DFT results

clean Co(0001), reaction C4H9S* → C4H9* + S* at a full inhibitor layer of butanethiol (bound by BuSH → C4H9S* + ½ H2; 6.1 per nm²), slab cell with a surface area of 1.47 nm² by r²SCAN+rVV10 (remark: other bonds change too) → Bader charge of the reacting Co atom at the transition state 0.26 e, Bader charge of the reacting C atom at the transition state -0.17 e, Bader charge of the reacting S atom at the transition state -0.63 e